Simulation summary

At the HISS level, a dangling bond of Si3≡Si• type near the Si(001)/Al2O3 interface (0.5 Å into the Si from interface 2, the lower (001) face of Si against Al2O3, total charge 0, reaction: Si• + HF → Si-F + H) (remark: one path at one site in one model; the released atom ends up bonded, not free; an end point may not be fully relaxed; the path dips below its start; not checked against measurements) shows an energy of the initial state relative to the neutral dangling bond alone and HF in the gas of -0.28 eV.